Calculated properties

According to DFT-PBE, monoclinic YSc2In3N6 (Cm) ((001) biaxial strain, ε∥ = +2.4%, ε⊥ = 0) has a calculated band gap Eg of 1.1 eV. According to WC, tetragonal CdBe2Ge2 (P4/nmm) has a calculated band gap Eg of 0.0 eV. According to r2SCAN+D3(BJ)-ATM, tetragonal AgScBi2O7 (I-4m2) (pressure: 2.5 GPa) has a calculated band gap Eg of 0.0 eV. According to hybrid DFT (HSE06), stannite Cu2CdSnTe4 has a calculated band gap Eg of 0.7 eV.